Calculated properties

[PBE0-D3(BJ)/SMD//B3LYP-D4] OH⁻ attack on a GeH₂(SiH₃)-SiH₃ cluster representing SiGe with Ge–Si bond rupture in aqueous medium, 1 further explicit water, etchant at 1 mol/L, direct path with no adduct (remark: this method missed its lab check; with so few waters the separated reactants lie too high, so the etchant seems too reactive): Gibbs energy of the reactant complex relative to the separated reactants (25 °C) = 27.3 kJ/mol, Gibbs energy of the first transition state relative to the separated reactants (Ge-O forms and Ge-Si breaks, 25 °C) = 82.5 kJ/mol, Gibbs energy of the intermediate relative to the separated reactants (with the bond broken and a new group on the center, 25 °C) = 78.7 kJ/mol, Gibbs energy of the second transition state relative to the separated reactants (H transfer, 25 °C) = 92.3 kJ/mol, Gibbs energy of the product complex relative to the separated reactants (25 °C) = 35.5 kJ/mol